First-principles data

trigonal Ta2MoTe2S4 in P3m1 | r²SCAN+rVV10 | magnetization M 0.14 Bohr magnetons per atom
Sr2Au4Zn3Bi in P-4m2 | r²SCAN | Drude plasma energy ħΩ_p 4.20 eV | rms band velocity at the Fermi level 6.32 ×10⁵ m/s | ρλ 18.8 ×10⁻¹⁶ Ω m² | lowest Drude plasma frequency 2.67 eV | largest principal plasma frequency 4.78 eV | product of resistivity and electron mean free path along the most favourable axis 14.8 ×10⁻¹⁶ Ω m²